{"compound": "SrMg4Au", "space_group": "Pmma", "method": "DFT-r2SCAN", "mean Bader charge (Sr) [e]": 1.25, "mean Bader charge (Mg) [e]": 0.71, "mean Bader charge (Au) [e]": -4.09}
{"compound": "Na2Mg(SeO4)2·2H2O", "space_group": "P-1", "method": "DFT-r2SCAN", "mean Bader charge (Na) [e]": 0.91, "mean Bader charge (Mg) [e]": 1.78, "mean Bader charge (H) [e]": 0.64, "mean Bader charge (Se) [e]": 2.98, "mean Bader charge (O) [e]": -1.21}
{"compound": "Ag1 Bi2 Se5 Sn1", "space_group": "Cmc2_1", "method": "r2SCAN+rVV10", "mean Bader charge (Ag) [e]": 0.35, "mean Bader charge (Bi) [e]": 1.10, "mean Bader charge (Sn) [e]": 1.07, "mean Bader charge (Se) [e]": -0.72}
{"compound": "Ge2 La3 Ni1", "space_group": "Pnma", "method": "DFT-r2SCAN", "mean Bader charge (La) [e]": 1.31, "mean Bader charge (Ni) [e]": -0.79, "mean Bader charge (Ge) [e]": -1.57}
{"compound": "Cl2 F2 Fr2 Hg1", "space_group": "I4/mmm", "method": "r2SCAN+rVV10", "mean Bader charge (Fr) [e]": 0.90, "mean Bader charge (Hg) [e]": 1.08, "mean Bader charge (Cl) [e]": -0.64, "mean Bader charge (F) [e]": -0.80}
{"compound": "CaAg4Au4", "space_group": "I4/mmm", "method": "DFT-r2SCAN", "mean Bader charge (Ca) [e]": 1.40, "mean Bader charge (Ag) [e]": 0.10, "mean Bader charge (Au) [e]": -0.45}
{"compound": "Ni2 Sr3", "space_group": "Cmmm", "method": "DFT-r2SCAN", "mean Bader charge (Sr) [e]": 0.87, "mean Bader charge (Ni) [e]": -1.22}
{"compound": "Au4 Mg3", "space_group": "I4/mmm", "method": "DFT-r2SCAN", "mean Bader charge (Mg) [e]": 1.63, "mean Bader charge (Au) [e]": -1.22}
{"compound": "Nb2TeSe3", "space_group": "P3m1", "method": "r2SCAN+rVV10", "mean Bader charge (Nb) [e]": 1.45, "mean Bader charge (Te) [e]": -0.53, "mean Bader charge (Se) [e]": -0.79}
{"compound": "ZrNiAl-type TbPdAl", "method": "DFT-r2SCAN", "mean Bader charge (Tb) [e]": 1.50, "mean Bader charge (Pd) [e]": -2.27, "mean Bader charge (Al) [e]": 0.76}
{"compound": "Mn1 Sn2 Te3", "space_group": "Pnma", "method": "r2SCAN+rVV10", "mean Bader charge (Mn) [e]": 0.90, "mean Bader charge (Sn) [e]": 0.69, "mean Bader charge (Te) [e]": -0.76}
{"compound": "Sn3PS4F3", "space_group": "R3", "method": "DFT-r2SCAN", "mean Bader charge (Sn) [e]": 1.38, "mean Bader charge (P) [e]": 1.62, "mean Bader charge (S) [e]": -0.84, "mean Bader charge (F) [e]": -0.80}